First-principles data

Calculations on Ba2Ni2O5 in I41/amd with a test of r²SCAN's magnetic order (no splitting calculated) (remark: not an altermagnet) yield a mean altermagnetic splitting in HSE06 of 0.000 eV.
With a test of r²SCAN+U's magnetic order (no splitting calculated), we obtain for Cu3SiO4 in I-42m (remark: not an altermagnet) a mean altermagnetic splitting in HSE06 of 0.000 eV.
Calculations on Mn2VO5 in C2/c with HSE yield a mean altermagnetic splitting in HSE06 of 0.083 eV.
Calculations on GeTcO4 in P2/c with a test of r²SCAN's magnetic order (no splitting calculated) (remark: not an altermagnet) yield a mean altermagnetic splitting in HSE06 of 0.000 eV.
Calculations on MnO in P63/mmc with HSE yield a mean altermagnetic splitting in HSE06 of 0.025 eV.
Calculations on CaMnO2 in I-42d with HSE yield a mean altermagnetic splitting in HSE06 of 0.009 eV.
With HSE, we obtain for Ni6FeO7 in C2/c a mean altermagnetic splitting in HSE06 of 0.344 eV.
With a test of r²SCAN+U's magnetic order (no splitting calculated), we obtain for CuFeO(AsO4) in Pnma (remark: not an altermagnet) a mean altermagnetic splitting in HSE06 of 0.000 eV.
Calculations on iron(III) titanate in Cc with HSE yield a mean altermagnetic splitting in HSE06 of 0.062 eV.
With a test of r²SCAN+U's magnetic order (no splitting calculated), we obtain for Cu2MoO5 in P-1 (remark: not an altermagnet) a mean altermagnetic splitting in HSE06 of 0.000 eV.
With HSE, we obtain for YMn2CmO3Se2 in C222 a mean altermagnetic splitting in HSE06 of 0.079 eV.
With HSE, we obtain for NiTiO3 in R3c a mean altermagnetic splitting in HSE06 of 0.034 eV.